First-principles data

| crystal | space group | functional | remark | magnetic moment [Bohr magnetons per atom] |
|---|---|---|---|---|
| RbCrO2 | I-42d | r²SCAN | - | 0.75 |
| HgPtS<sub>2</sub> | C2/m, No. 12 | r2SCAN+rVV10 | - | 0.00 |
| Mn2WF7 | C2 | r2SCAN+U | - | 0.00 |
| K<sub>2</sub>Na<sub>2</sub>BeP<sub>2</sub> | R-3m, No. 166 | HSEsol | - | 0.00 |
| Sr<sub>2</sub>PtO<sub>3</sub> | Immm, No. 71 | HSE | - | 0.00 |
| Mg<sub>2</sub>PdAg | Fm-3m, No. 225 | GGA-PBE | - | 0.00 |
| NiSeO<sub>4</sub> | Cmcm, No. 63 | GGA-PBE | - | 0.00 |
| Hg<sub>2</sub>SnF<sub>6</sub> | C2/m, No. 12 | r²SCAN | - | 0.00 |
| V<sub>2</sub>Te<sub>2</sub>I | P3m1, No. 156 | r2SCAN+rVV10 | the magnetic order is undecided | 1.00 |
| Sc<sub>2</sub>Ni<sub>3</sub>B<sub>6</sub> | Cmmm, No. 65 | GGA-PBE | - | 0.00 |
| CsRh4Zn2Si2 | P4/mmm | r²SCAN | - | 0.00 |
| SrCu<sub>2</sub>O<sub>2</sub> | I4<sub>1</sub>/amd, No. 141 | r2SCAN+rVV10 | - | 0.00 |
| YbTe | P6<sub>3</sub>/mmc, No. 194 | GGA-PBE | - | 0.00 |
| Ge<sub>2</sub>RuI<sub>6</sub> | R-3, No. 148 | r2SCAN+rVV10 | - | 0.00 |
| BaCuAs | P6<sub>3</sub>/mmc, No. 194 | HSE | - | 0.00 |
| KPdSn<sub>4</sub> | I4/mcm, No. 140 | r²SCAN | - | 0.00 |